Bi2Pt2O7 (space group Fd-3m) was studied in r²SCAN, where its strongest infrared line wavenumber equals 577 cm⁻¹, its band strength A of the most intense IR absorption equals 2935 km/mol, its summed IR intensity ΣI_IR equals 7006 km/mol and its highest polar longitudinal optical phonon frequency equals 620 cm⁻¹.
Within r2SCAN+U and HSE06, orthorhombic K$_2$TiF$_5$ (space group Pnma) is found to have a strongest infrared line wavenumber of 472 cm⁻¹, a band strength A of the most intense IR absorption of 392 km/mol, a summed IR intensity ΣI_IR of 2026 km/mol and a highest polar longitudinal optical phonon frequency of 640 cm⁻¹.